Calculated properties

r²SCAN gives ZnSCl2 (C2) a magnetization M of 0.0 μB per atom.

r²SCAN predicts that ytterbium hafnium tantalum carbide (Yb2HfTa2C5) (P2/m) has a magnetization M of 0.0 μB per atom.

In the lab, Mn3Ge (D0_22, I4/mmm) shows a saturation moment per atom of 0.23 μB (298 K, composition Mn3.4Ge). r²SCAN predicts that manganese germanide (Mn3Ge) (P42/n) has a magnetization M of 0.0 μB per atom.

r²SCAN gives Mg5Hf3N2 (P-3m1) a magnetization M of 0.0 μB per atom.